Simulation summary

* thermal ALD of Al3Ti on Al-terminated Al3Ti(110) from Ti(CH3)2Cp2, then Al(CH3)2Cl, then H2, doses: 10 Pa for 2 s then 100 Pa for 10 s then 100 Pa for 10 s, with 5 s purges: a mean-field microkinetic model on r2SCAN+rVV10//rev-vdW-DF2 (worse than guessing on published processes) (remark: this model missed its lab check; the model has no sink for the precursor's carbon, so any that stays limits growth; saturation is unsure, as dense layers rebuild the surface; the cycles deposit an excess of the co-reactant's metal, with solid C favoured; the co-reactant alone keeps depositing its own metal) net Ti deposition per ALD cycle at 400 °C 0.00 atoms/nm²